B3LYP run on In2Ga3YN6 (P3m1), C substituting for N (site 1 of 6), 16.7% C finished: calculated energy separation between the highest filled and lowest empty states = 0.000 eV
r2SCAN+D3(BJ) run on In2TeSe (R3m), sheet, 3 layers finished: calculated energy gap = 0.85 eV
PW91 run on cubic Ir3Nb (Pm-3m, No. 221), (111) facet, 4.5 Å film (remark: doubtful: it includes the strain energy of another functional's geometry) finished: surface energy γ = 2.73 J/m^2
DFT (r2SCAN) run on monoclinic Al3GaO6 (Cm, No. 8), neutral point defect V_{Al} (site 1 of 3), 30-atom cell, from the pure elements finished: E_form = 13.25 eV